An O atom (bonded to 1 In, 1 Ga and 2 Zn; 2.83 Å from the defect) at an O vacancy holding two H (charge +2; as one H on metal and a hydroxyl; the missing O was bonded to 3 In and 1 Zn; nearest metals In at 2.0 Å, In at 2.3 Å, In at 2.4 Å, Zn at 2.4 Å and Zn at 3.0 Å) in amorphous InGaZnO4 was studied in HSE06 on r²SCAN geometries (remark: such values missed their lab check; a learned potential made the glass), where its quadrupole coupling C_Q of ¹⁷O equals 4.28 MHz.